Computed values

HfTiN (space group Pmn21), +1.2% biaxial strain in the (010) plane by PBEsol => cell volume per atom 13.7 Å^3/atom
NaBiS2 (space group R-3m, no. 166), -0.5% biaxial strain in the (0001) plane by PBE => lowest q = 0 optical phonon frequency ν_opt (minus sign if imaginary) 83.51 cm⁻¹